First-principles data

formula  space group  system  theory  effective mass of electrons [m_0]
orthorhombic ZrTi$_3$O$_8$  C222, orthorhombic  +1.6% (010) biaxial strain  r²SCAN  0.70